Computed values

r²SCAN+rVV10 run on tetragonal LiBaTeF (space group P4/nmm) finished: static dielectric constant = 10.0
at 0 K, r²SCAN run on rhombohedral Li3Al2Nb3O12 (space group R3) finished: largest component of the clamped Pockels tensor = 25.79 pm/V, maximum clamped electro-optic figure of merit n³r = 263.6 pm/V, maximum ratio of clamped n³r to the dielectric constant in the field direction = 6.44 pm/V
vdW-DF3-opt2 run on rhombohedral KCdI3 (space group R3c) finished: formation energy per atom = -0.89 eV/atom
r²SCAN run on cubic Ba2OsH6 (space group Fm-3m) finished: formation energy per atom = -0.65 eV/atom
r²SCAN, for the best-conducting or the mean polarisation run on orthorhombic MgPdIn (space group Pnma) finished: Epl of the lowest plasmon mode (best-conducting or average polarization) = 12.71 eV
r²SCAN+rVV10 run on orthorhombic Na2SrCdSb2 (space group Pmc2_1) finished: net magnetic moment μ = 0.00 Bohr magnetons per atom
r²SCAN, for the best-conducting or the mean polarisation run on BaSn4P5 (space group R-3m) finished: Epl of the lowest plasmon mode (best-conducting or average polarization) = 13.86 eV
r²SCAN+rVV10 run on orthorhombic BaCu2SnTe4 (space group Ama2) finished: mean atomic volume = 31.5 A^3/atom
r²SCAN, of the electrons alone, at long wavelengths run on α-BaSn(PO4)2 finished: optical anisotropy Δn = 0.039, refractive index (RI) = 1.677
r²SCAN run on triclinic Rb2Hf2SnO7 (space group P-1) finished: static dielectric constant = 11.3
r²SCAN run on O3-type NaCrS2 finished: electron DOS mass = 2.37 m₀, minimum directional electron effective mass = 0.65 m₀, electron effective mass in the heaviest direction = 1.18 m₀, energy separation to the next conduction band at the CBM = 0.97 eV, hole density-of-states effective mass = 9.60 m₀, mh* along the lightest direction = 3.55 m₀
r²SCAN run on tetragonal CaSnS2 (space group I4_1/amd) finished: maximum eigenvalue of the hole effective-mass tensor = 2.86 m₀, VB1–VB2 splitting at the VBM = 0.29 eV, smallest splitting between the lowest and next conduction bands near the conduction band minimum = 0.00 eV, closest approach in energy of the top valence band to the next lower band around the VBM = 0.00 eV, r2SCAN mean effective mass m* of the heavier carrier type = 0.24 m₀
r²SCAN run on L21 Pd2HfAl finished: mean atomic volume = 16.3 A^3/atom
r²SCAN+rVV10 run on monoclinic TaOCl2 (space group C2/m) finished: formation energy per atom = -2.16 eV/atom [measured: TaOCl2 (phase not stated): formation enthalpy = -188 kcal/mol (298 K)]
r²SCAN run on BiOF (space group Pbcm) finished: net magnetic moment μ = 0.00 Bohr magnetons per atom
r²SCAN run on tetragonal LaNiSb2 (space group P4/nmm) finished: calculated band-gap energy = 0.00 eV